Relaxed structures from a DFT study of the Al vacancy at the As core of the 30° Shockley partial in AlAs (F-43m)

They can include metastable forms and reference structures, such as a clean host or a free molecule. Learned potentials proposed many of the starting structures, and made any amorphous part.

The defect in the dipole's cell (Al287As288, charge +1), relaxed in r2SCAN:
575
Lattice="21.4726 -19.6914 0.9582 20.3661 19.6914 -0.876 0 0 16.0645" pbc="T T T"
As 12.516 9.422 -0.391
Al 14.85 10.227 -0.272
Al 28.754 10.216 -0.301
As 17.183 6.119 -0.226
As 24.166 6.126 -0.173
Al 19.509 6.935 -0.183
Al 26.472 6.946 -0.221
As 19.506 9.399 -0.194
As 26.45 9.395 -0.225
Al 21.826 10.22 -0.181
As 14.883 12.699 -0.246
Al 17.219 13.508 -0.165
Al 24.163 13.505 -0.168
Al 24.219 3.673 -0.115
As 21.846 12.682 -0.146
As 17.29 15.973 -0.08
As 24.207 15.966 -0.09
Al 22.025 0.396 0.024
Al 19.63 16.806 -0.049
Al 26.897 -2.872 0.231
As 12.625 -0.572 0.157
Al 12.958 -3.012 0.322
As 31.69 -3.601 0.38
Al 10.733 -6.376 0.496
Al 31.669 -6.099 0.472
As 8.386 -7.044 0.617
As 10.747 -3.988 0.551
Al 6.15 -2.89 0.736
Al 34.052 -2.857 0.802
As 6.27 -0.414 0.826
Al 3.996 0.445 0.933
As 41.288 -0.419 1.048
Al 38.988 0.417 1.102
As 34.256 -0.394 1.171
As 4.265 2.888 1.198
Al 6.629 3.684 1.267
As 6.665 6.148 1.364
Al 34.577 3.774 1.465
As 34.592 6.209 1.511
Al 9.015 6.929 1.53
As 11.406 2.795 1.637
Al 11.349 10.255 1.595
As 32.258 3.039 1.666
As 13.688 6.125 1.684
Al 29.94 7.003 1.667
As 29.933 9.44 1.689
Al 13.72 3.654 1.755
Al 27.685 3.695 1.842
As 20.68 6.118 1.834
As 27.648 6.145 1.78
Al 16.016 6.94 1.771
Al 22.996 6.937 1.834
As 16.016 9.409 1.75
As 22.979 9.394 1.825
Al 18.344 10.222 1.81
Al 25.292 10.208 1.793
As 18.371 12.688 1.845
As 25.29 12.661 1.828
As 18.399 2.849 1.859
As 25.395 2.856 1.897
Al 20.725 3.659 1.89
Al 20.697 13.508 1.87
Al 23.085 16.807 1.94
As 9.577 -0.694 2.007
As 16.113 -0.422 1.972
As 23.23 -0.425 2.031
As 30.119 -0.423 2.02
Al 18.478 0.394 1.983
Al 25.53 0.404 2.016
As 20.759 15.972 1.953
Al 32.266 0.669 2.105
As 18.773 -16.815 2.192
Al 21.097 -15.984 2.157
As 21.152 -13.526 2.24
Al 23.48 -12.707 2.247
Al 21.134 -6.148 2.244
As 21.066 -3.691 2.17
Al 16.396 -2.869 2.186
Al 23.38 -2.879 2.178
Al 11.726 0.402 2.201
Al 16.541 -12.68 2.303
As 16.533 -10.232 2.333
As 23.495 -10.245 2.276
Al 18.849 -9.418 2.282
Al 25.824 -9.433 2.318
As 18.819 -6.964 2.264
As 25.812 -6.968 2.292
As 14.121 -3.736 2.344
As 28.099 -3.685 2.276
Al 30.428 -2.863 2.331
Al 14.174 -6.19 2.366
Al 28.14 -6.153 2.363
As 30.497 -10.276 2.458
Al 11.894 -9.474 2.481
As 11.88 -7.04 2.529
As 32.843 -6.948 2.508
Al 9.57 -3.098 2.498
Al 7.232 -6.229 2.639
Al 35.189 -6.173 2.712
As 7.244 -3.784 2.71
As 35.25 -3.702 2.794
Al 7.488 0.405 2.815
Al 37.61 -2.895 2.894
As 2.891 -0.419 2.952
Al 0.588 0.419 3.01
As 37.831 -0.435 3.094
Al 35.557 0.409 3.159
As 7.819 2.824 3.274
As 35.688 2.872 3.428
Al 33.437 6.997 3.544
Al 10.194 3.59 3.587
As 10.178 6.077 3.576
As 12.512 9.415 3.628
Al 31.1 3.84 3.685
As 31.102 6.258 3.672
Al 12.508 6.931 3.674
Al 14.846 10.225 3.749
Al 28.773 10.233 3.715
As 14.922 2.853 3.805
As 28.858 2.876 3.843
As 17.196 6.131 3.796
As 24.174 6.13 3.841
Al 19.519 6.943 3.837
Al 26.481 6.957 3.793
As 19.508 9.405 3.822
As 26.463 9.409 3.791
Al 21.828 10.222 3.836
As 14.875 12.698 3.775
As 21.917 2.853 3.908
Al 17.247 3.67 3.865
Al 24.223 3.674 3.897
As 21.846 12.685 3.871
Al 17.212 13.504 3.855
Al 24.163 13.506 3.851
As 17.274 15.97 3.946
As 24.219 15.97 3.929
As 19.724 -0.418 3.995
Al 22.039 0.399 4.012
Al 28.946 0.416 4.016
Al 19.611 16.802 3.973
As 26.671 -0.426 4.057
Al 15.066 0.406 4.054
As 22.238 -16.812 4.159
Al 17.634 -15.981 4.217
Al 24.574 -15.985 4.171
As 17.586 -3.69 4.192
As 24.567 -3.696 4.207
Al 19.889 -2.869 4.163
Al 26.885 -2.877 4.249
As 17.678 -13.523 4.295
As 24.636 -13.524 4.257
Al 19.998 -12.7 4.256
Al 26.972 -12.712 4.32
As 20.005 -10.242 4.286
As 26.997 -10.243 4.339
Al 22.326 -9.425 4.28
As 22.304 -6.966 4.259
Al 24.627 -6.156 4.284
Al 17.655 -6.147 4.271
Al 12.955 -2.896 4.341
As 12.763 -0.441 4.268
Al 15.379 -9.432 4.359
Al 29.333 -9.433 4.442
As 15.353 -6.984 4.357
As 29.341 -6.95 4.394
As 31.702 -3.607 4.394
As 13.073 -10.264 4.458
Al 10.698 -6.184 4.529
Al 31.673 -6.106 4.486
As 8.395 -7.011 4.633
As 10.662 -3.71 4.58
Al 6.177 -2.908 4.758
Al 34.077 -2.883 4.798
As 6.417 -0.443 4.872
Al 4.095 0.415 4.96
As 41.242 -0.423 5.078
Al 38.95 0.418 5.14
Al 32.233 0.67 5.091
As 34.38 -0.435 5.159
As 4.271 2.873 5.211
Al 6.624 3.677 5.276
As 6.665 6.144 5.372
Al 34.59 3.768 5.46
As 34.597 6.204 5.532
Al 9.009 6.931 5.552
Al 11.348 10.258 5.613
As 11.387 2.791 5.697
As 32.279 3.019 5.65
As 13.687 6.12 5.711
Al 29.94 7.014 5.702
As 29.937 9.45 5.713
Al 13.731 3.649 5.793
Al 27.681 3.701 5.839
As 27.648 6.152 5.797
Al 16.019 6.94 5.793
Al 23.01 6.947 5.849
As 16.016 9.407 5.767
As 22.988 9.403 5.84
Al 18.345 10.221 5.828
Al 25.3 10.216 5.809
As 25.297 12.668 5.847
As 18.448 2.862 5.886
As 25.392 2.859 5.914
Al 20.758 3.677 5.911
As 20.698 6.133 5.851
As 18.371 12.685 5.861
Al 20.695 13.507 5.886
As 16.325 -0.424 6.019
As 23.211 -0.422 6.05
As 30.229 -0.383 6.008
Al 18.61 0.408 6.016
Al 25.51 0.405 6.047
As 20.755 15.969 5.965
Al 23.077 16.809 5.952
As 18.761 -16.814 6.212
Al 21.086 -15.982 6.176
As 21.065 -3.688 6.186
Al 16.436 -2.876 6.203
Al 23.377 -2.875 6.194
As 21.147 -13.522 6.256
Al 16.545 -12.683 6.321
Al 23.472 -12.698 6.263
As 23.493 -10.237 6.291
Al 18.851 -9.416 6.3
Al 25.822 -9.424 6.335
As 18.819 -6.961 6.283
As 25.815 -6.958 6.306
Al 21.133 -6.145 6.261
As 14.146 -3.722 6.315
As 28.111 -3.669 6.287
Al 30.442 -2.834 6.332
Al 11.661 0.402 6.322
As 16.537 -10.235 6.359
Al 14.19 -6.174 6.369
Al 28.144 -6.139 6.376
As 30.497 -10.276 6.471
Al 11.897 -9.463 6.467
As 11.892 -7.026 6.48
As 32.841 -6.946 6.527
Al 7.241 -6.22 6.664
Al 35.185 -6.164 6.735
Al 9.548 -3.014 6.69
As 7.241 -3.776 6.755
As 35.237 -3.689 6.828
Al 37.598 -2.884 6.92
As 2.878 -0.416 6.938
Al 0.587 0.422 7.001
Al 7.383 0.442 6.998
As 37.767 -0.418 7.138
Al 35.479 0.461 7.227
As 9.553 -0.605 7.292
As 7.788 2.865 7.303
As 35.673 2.903 7.455
As 10.171 6.092 7.594
Al 33.432 7.012 7.559
As 12.513 9.423 7.643
Al 10.185 3.604 7.651
Al 31.1 3.764 7.685
As 31.117 6.206 7.682
Al 12.505 6.941 7.697
Al 28.768 10.24 7.733
As 14.959 2.861 7.821
As 17.211 6.144 7.814
Al 26.482 6.958 7.813
As 19.514 9.412 7.84
As 26.464 9.409 7.808
Al 14.849 10.228 7.765
As 14.882 12.7 7.788
As 21.93 2.858 7.934
As 28.841 2.893 7.854
Al 17.271 3.686 7.878
Al 24.232 3.682 7.918
As 24.177 6.136 7.86
Al 19.531 6.953 7.854
Al 21.833 10.226 7.852
As 21.843 12.685 7.888
Al 17.218 13.508 7.87
Al 24.158 13.504 7.867
As 24.189 15.962 7.946
Al 15.237 0.415 8.041
Al 29.014 0.456 7.985
As 17.289 15.974 7.956
Al 19.629 16.807 7.992
As 19.759 -0.414 8.056
As 26.725 -0.413 8.059
Al 22.057 0.403 8.052
As 22.237 -16.81 8.169
Al 17.631 -15.978 8.24
Al 24.571 -15.98 8.18
As 17.594 -3.693 8.222
As 24.573 -3.686 8.222
Al 19.896 -2.868 8.187
As 12.996 -0.447 8.19
As 17.68 -13.522 8.315
As 24.633 -13.52 8.266
Al 19.999 -12.698 8.275
Al 26.97 -12.714 8.332
As 20.008 -10.239 8.304
Al 22.329 -9.421 8.299
As 22.308 -6.961 8.276
Al 17.653 -6.146 8.293
Al 24.63 -6.148 8.3
Al 13.03 -2.906 8.344
Al 26.893 -2.868 8.26
As 26.995 -10.243 8.351
Al 15.37 -9.421 8.375
As 15.344 -6.972 8.376
As 29.337 -6.942 8.406
As 31.689 -3.599 8.411
As 13.054 -10.234 8.475
Al 29.328 -9.423 8.451
Al 10.752 -6.298 8.528
Al 31.668 -6.097 8.502
As 8.41 -7.014 8.647
As 10.794 -3.891 8.555
Al 6.124 -2.891 8.775
Al 34.052 -2.856 8.834
As 6.178 -0.422 8.93
Al 3.941 0.45 9.003
As 41.29 -0.419 9.098
Al 38.99 0.416 9.142
As 34.257 -0.394 9.202
As 4.246 2.895 9.23
Al 6.612 3.694 9.307
As 6.656 6.159 9.392
Al 34.579 3.773 9.498
As 34.595 6.208 9.544
Al 8.999 6.961 9.561
Al 11.347 10.266 9.627
As 11.431 2.816 9.7
As 32.259 3.04 9.698
As 13.701 6.144 9.721
Al 29.945 7.016 9.7
As 29.941 9.456 9.723
As 9.652 -0.594 9.82
Al 13.745 3.674 9.798
As 27.654 6.154 9.815
Al 16.027 6.955 9.808
As 16.023 9.422 9.785
Al 18.351 10.231 9.845
Al 25.306 10.227 9.825
As 18.446 2.866 9.91
As 25.4 2.862 9.934
Al 20.755 3.68 9.93
Al 27.689 3.702 9.876
As 20.7 6.138 9.87
Al 23.012 6.954 9.868
As 22.994 9.41 9.857
As 18.377 12.695 9.88
As 25.311 12.681 9.858
Al 20.703 13.514 9.907
As 30.115 -0.421 10.05
As 20.768 15.977 9.993
Al 23.096 16.813 9.985
As 16.322 -0.413 10.09
As 23.238 -0.419 10.074
Al 18.603 0.413 10.063
Al 25.536 0.408 10.053
Al 32.264 0.67 10.134
As 18.77 -16.816 10.226
Al 21.092 -15.983 10.193
As 21.07 -3.687 10.209
Al 16.434 -2.863 10.227
Al 23.383 -2.874 10.214
Al 11.867 0.4 10.193
As 21.151 -13.523 10.274
Al 16.544 -12.68 10.337
Al 23.478 -12.704 10.283
As 23.494 -10.242 10.309
Al 18.851 -9.415 10.317
As 18.822 -6.961 10.301
As 25.81 -6.963 10.323
Al 21.136 -6.144 10.279
As 28.096 -3.682 10.306
As 16.537 -10.231 10.37
Al 25.823 -9.429 10.351
Al 14.186 -6.151 10.394
Al 28.138 -6.149 10.394
As 14.148 -3.704 10.364
Al 30.426 -2.861 10.361
As 30.491 -10.252 10.48
Al 11.896 -9.439 10.511
As 32.842 -6.94 10.538
Al 9.59 -2.984 10.482
As 11.887 -6.997 10.557
Al 7.254 -6.196 10.667
Al 35.189 -6.169 10.745
As 7.28 -3.749 10.727
As 35.25 -3.699 10.827
Al 7.567 0.442 10.795
Al 37.611 -2.893 10.929
As 2.892 -0.415 11.035
As 37.83 -0.434 11.131
Al 0.59 0.422 11.069
Al 35.556 0.41 11.192
As 7.851 2.861 11.278
As 35.689 2.872 11.462
As 10.172 6.131 11.578
Al 33.437 7.006 11.572
Al 10.242 3.648 11.682
Al 31.101 3.843 11.717
As 31.104 6.262 11.703
Al 12.503 6.955 11.704
As 12.516 9.436 11.656
Al 28.781 10.257 11.748
As 14.92 2.85 11.832
As 17.202 6.136 11.828
Al 26.487 6.97 11.828
As 26.473 9.424 11.824
Al 14.85 10.236 11.782
As 14.879 12.707 11.808
As 28.86 2.878 11.876
Al 17.23 3.672 11.89
Al 24.23 3.683 11.935
As 24.182 6.139 11.876
Al 19.522 6.951 11.869
As 19.517 9.414 11.855
Al 21.837 10.234 11.868
As 21.865 12.698 11.903
Al 17.215 13.509 11.89
Al 24.185 13.524 11.882
Al 14.991 0.374 12.017
Al 28.948 0.417 12.05
As 21.928 2.859 11.951
As 17.278 15.974 11.98
As 24.268 15.991 11.962
Al 19.616 16.804 12.009
As 19.767 -0.416 12.085
As 26.673 -0.425 12.095
Al 22.066 0.404 12.074
As 22.236 -16.808 12.194
Al 24.572 -15.982 12.206
As 17.592 -3.691 12.246
As 24.568 -3.695 12.244
Al 19.894 -2.87 12.209
Al 17.634 -15.98 12.252
As 17.679 -13.522 12.33
As 24.636 -13.521 12.293
Al 19.999 -12.699 12.291
As 20.006 -10.24 12.321
Al 22.328 -9.424 12.315
As 22.305 -6.964 12.295
Al 24.628 -6.155 12.319
Al 17.658 -6.143 12.31
Al 26.886 -2.877 12.284
Al 12.983 -2.739 12.325
Al 26.974 -12.708 12.356
As 26.997 -10.239 12.371
Al 15.379 -9.419 12.39
As 15.353 -6.972 12.387
As 29.34 -6.944 12.426
As 31.701 -3.604 12.425
As 12.707 -0.327 12.37
As 13.073 -10.253 12.482
Al 29.333 -9.426 12.474
Al 10.703 -6.11 12.549
Al 31.673 -6.102 12.518
As 10.691 -3.622 12.579
As 8.413 -6.982 12.661
Al 6.239 -2.873 12.787
Al 34.075 -2.881 12.83
As 6.57 -0.413 12.914
Al 4.186 0.417 13.006
As 41.236 -0.422 13.123
Al 32.232 0.672 13.121
As 34.378 -0.434 13.191
Al 38.946 0.421 13.179
As 4.292 2.877 13.237
Al 6.645 3.678 13.281
As 6.678 6.147 13.4
Al 34.59 3.771 13.49
As 11.331 2.632 13.624
As 34.597 6.207 13.559
Al 9.025 6.943 13.576
Al 11.35 10.265 13.645
As 32.279 3.02 13.681
Al 13.57 3.618 13.748
As 13.676 6.109 13.724
Al 29.94 7.015 13.732
As 29.936 9.452 13.742
As 27.648 6.152 13.83
Al 16 6.932 13.814
As 16.017 9.405 13.797
Al 25.308 10.231 13.84
As 18.424 2.857 13.916
Al 20.74 3.672 13.944
Al 27.682 3.701 13.873
As 20.693 6.131 13.884
Al 23.007 6.951 13.881
As 22.993 9.41 13.872
Al 18.344 10.22 13.859
As 18.377 12.686 13.892
As 25.321 12.691 13.879
Al 20.703 13.51 13.916
As 16.244 -0.429 14.03
As 30.232 -0.384 14.041
As 25.394 2.858 13.95
As 20.773 15.972 13.995
Al 23.1 16.812 13.977
As 23.222 -0.424 14.106
Al 18.548 0.404 14.058
Al 25.517 0.405 14.091
As 18.763 -16.812 14.247
Al 21.089 -15.981 14.212
As 21.067 -3.692 14.229
Al 16.4 -2.875 14.241
Al 23.379 -2.878 14.234
As 21.149 -13.522 14.291
Al 23.476 -12.699 14.299
As 23.496 -10.238 14.326
Al 18.85 -9.415 14.335
As 18.818 -6.961 14.321
As 25.818 -6.96 14.341
Al 21.133 -6.148 14.298
As 14.105 -3.704 14.326
As 28.114 -3.672 14.321
Al 16.544 -12.679 14.352
As 16.535 -10.231 14.389
Al 25.826 -9.427 14.371
Al 14.178 -6.153 14.39
Al 28.146 -6.143 14.412
Al 30.443 -2.835 14.366
As 30.498 -10.265 14.504
Al 11.894 -9.456 14.488
As 11.883 -7.018 14.493
As 32.841 -6.94 14.559
Al 7.27 -6.184 14.694
Al 9.647 -2.958 14.74
Al 35.185 -6.161 14.767
As 7.312 -3.722 14.792
As 35.236 -3.686 14.86
Al 37.596 -2.882 14.951
As 2.911 -0.413 14.953
Al 0.608 0.424 15.028
Al 7.616 0.489 15.03
As 37.759 -0.416 15.17
Al 35.473 0.463 15.26
As 7.824 2.906 15.321
As 35.671 2.905 15.487
Al 10.242 3.595 15.523
As 9.918 -0.578 15.592
As 10.181 6.089 15.621
Al 33.431 7.01 15.587
Al 31.101 3.763 15.716
As 31.116 6.203 15.712
Al 12.505 6.939 15.706
As 14.856 2.862 15.798
Al 14.958 0.42 15.918
As 28.842 2.891 15.886
Al 17.202 3.653 15.89
Al 29.02 0.455 16.02
As 21.914 2.85 15.964
As 19.713 -0.422 16.087
As 26.733 -0.416 16.096
As 22.251 -16.809 16.201
Al 24.59 -15.986 16.208
Al 19.877 -2.874 16.219
Al 17.63 -15.977 16.272
As 17.678 -13.52 16.346
As 24.642 -13.525 16.299
Al 19.999 -12.699 16.307
As 20.008 -10.241 16.337
Al 22.33 -9.424 16.332
As 22.31 -6.965 16.31
Al 24.633 -6.152 16.334
Al 17.643 -6.147 16.327
As 17.571 -3.692 16.255
As 24.577 -3.691 16.257
Al 26.982 -12.722 16.361
As 27.001 -10.25 16.386
Al 15.365 -9.42 16.404
As 15.331 -6.968 16.399
As 29.34 -6.95 16.444
As 13.05 -10.236 16.497
Al 29.334 -9.432 16.491
